DFT results

Q: What does PBEsol give for NaAlSi (P4/nmm, No. 129)?
A: The E_f is -0.1 eV/atom.

Q: What does MS2 give for BeZnS2 (P3m1, No. 156) (remark: doubtful: it includes the strain energy of another functional's geometry)?
A: The E_f is -1.0 eV/atom.

Q: What does LDA give for ScAlAs2 (P3m1)?
A: The E_f is -0.6 eV/atom.

Q: What does PET-OMAD-S (machine-learned potential) give for VGeSi (I4mm, No. 107)?
A: The E_f is -0.4 eV/atom.

Task: estimate the rSCAN result for CsCl-type CaCd (remark: doubtful: it includes the strain energy of another functional's geometry).
Answer: E_f -0.4 eV/atom

Task: estimate the SevenNet-0 (machine-learned potential) result for HfNbN2 (P-6m2, No. 187).
Answer: E_f -1.2 eV/atom

Task: estimate the SCAN result for TiTa2VC4 (P4/mmm) (remark: doubtful: it includes the strain energy of another functional's geometry).
Answer: E_f -0.7 eV/atom

Q: What does PBEsol give for TaSi2C3 (P3m1, No. 156)?
A: The E_f is 0.0 eV/atom.

Task: estimate the PBEsol result for ScAg4 (I4/m, No. 87).
Answer: E_f -0.2 eV/atom

Q: What does SevenNet-l3i5 (machine-learned potential) give for MoNbAlC (P-6m2, No. 187)?
A: The E_f is -0.4 eV/atom.

When NiH (Fm-3m) is measured, the formation enthalpy is -4.4 kJ/mol.
Task: estimate the r2SCAN result for β-nickel hydride.
Answer: E_f 0.0 eV/atom

Q: What does RPBE give for TaMoN2 (P63/mmc)?
A: The E_f is -0.8 eV/atom.

Q: What does PBE+D3(BJ) give for SrMgSi (P-6m2)?
A: The E_f is -0.3 eV/atom.

Experimentally, InSb (ZnS type, F-43m) has a formation enthalpy of -30.7 kJ/mol (298 K).
Q: What does PBEsol give for wurtzite InSb (P63mc) (started as Cmc21)?
A: The E_f is -0.1 eV/atom.

Experiment gives CdSe (hexagonal, P63mc) a formation enthalpy of -136 kJ/mol.
Q: What does PET-OMAD-S (machine-learned potential) give for cubic cadmium selenide (F-43m, No. 216)?
A: The E_f is -0.6 eV/atom.

Task: estimate the r2SCAN result for shandite Rh3Sn2S2 (R-3m, No. 166).
Answer: E_f -0.6 eV/atom

Q: What does PBEsol give for Ga2Ge (I4/mcm)?
A: The E_f is 0.1 eV/atom.

Q: What does PBEsol give for MgBe7 (P-6m2, No. 187)?
A: The E_f is 0.3 eV/atom.

Task: estimate the SCAN result for Cs2SnBr4Cl2 (I4/mmm, No. 139) (remark: doubtful: it includes the strain energy of another functional's geometry).
Answer: E_f -1.6 eV/atom

Q: What does rSCAN give for half-Heusler TiNiGe?
A: The E_f is -0.8 eV/atom.

Task: estimate the PET-OMAD-S (machine-learned potential) result for Heusler HfPd2In.
Answer: E_f -0.7 eV/atom

Q: What does r2SCAN give for TiIrAl (I4mm, No. 107)?
A: The E_f is -0.8 eV/atom.

Q: What does PBE give for CdBeSSe (P3m1, No. 156)?
A: The E_f is -0.6 eV/atom.

Q: What does PET-OMAD-S (machine-learned potential) give for KAg3Cl4 (Pm-3m, No. 221)?
A: The E_f is -0.7 eV/atom.

Task: estimate the PET-OMAD-S (machine-learned potential) result for ZrMoGe2 (R-3m, No. 166).
Answer: E_f -0.2 eV/atom

Q: What does LDA give for AuPd2In (P-3m1)?
A: The E_f is -0.2 eV/atom.

Q: What does PBE give for TiWRhCu (P4mm) (remark: doubtful: it includes the strain energy of another functional's geometry)?
A: The E_f is -0.1 eV/atom.

Q: What does PBEsol give for Zr3NbC4 (Pm-3m, No. 221)?
A: The E_f is -0.9 eV/atom.

Q: What does PBE give for ordered Cs0.5Rb1.5PdC2 (Cm, No. 8) (remark: doubtful: it includes the strain energy of another functional's geometry)?
A: The E_f is 0.0 eV/atom.

Q: What does PET-OMat-S (machine-learned potential) give for Mo2IrCu (Pmm2, No. 25)?
A: The E_f is 0.0 eV/atom.

Q: What does MACE-MPA-0 (machine-learned potential) give for TiNbCN (P4/mmm, No. 123)?
A: The E_f is -1.1 eV/atom.

Q: What does PBE give for Li2CaGeO4 (I-42m)?
A: The E_f is -2.3 eV/atom.